r²SCAN gives Zr3RhPt2Zn3 (P-62m) a mean Bader basin volume V_Bader of Zr of 13.7 Å^3, a mean Bader basin volume V_Bader of Rh of 20.3 Å^3, a mean Bader basin volume V_Bader of Pt of 24.1 Å^3 and a mean Bader basin volume V_Bader of Zn of 14.7 Å^3.

r²SCAN gives MnAsS (Pmn21) a Mn 3d electron count per atom (filled states) of 5.4, a DOS-weighted average of E − EF over occupied Mn 3d states of -3.70 eV, an As 4s electron count per atom (filled states) of 1.8, a DOS-weighted average of E − EF over occupied As 4s states of -11.19 eV, an As 4p electron count per atom (filled states) of 3.5 and a DOS-weighted average of E − EF over occupied As 4p states of -3.73 eV.

r²SCAN gives La3Ga2Si2 (C2/m, No. 12) a reflectance at 450 nm of 49 %, a reflectance at 550 nm of 49 %, a reflectance at 633 nm of 50 % and a reflectance at 650 nm of 51 %.

r²SCAN predicts that HfCo6Si6 (P6/mmm, No. 191) has a computed electronic band gap of 0.0 eV.